First-principles data

## clean Si(111)-2×2 with adatoms, band of the symmetric Si-H stretch of SiH2 bonded to two Si (one mode per cell) at the reacting site after the step Si2H6(g) → Si2H5* + H* (at an adatom and the nearest rest atom (bare Si and bare Si)), 1.5 nm² supercell
rev-vdW-DF2 results
remark: the product may have lower forms
vibrational frequency in the harmonic approximation: 2093 cm^-1

## α-quartz SiO2 (P3221), C on Si's site next to interstitial H, charge +1, C1 symmetry, local vibrational mode: the highest of 6, mainly a stretch of O-H
r2SCAN results
vibrational frequency in the harmonic approximation: 3687 cm^-1
ω_harm (defect H → D): 2684 cm^-1
harmonic frequency ω with an O atom 0.97 Å away from the defect's H labeled as ¹⁸O instead of ¹⁶O: 3675 cm^-1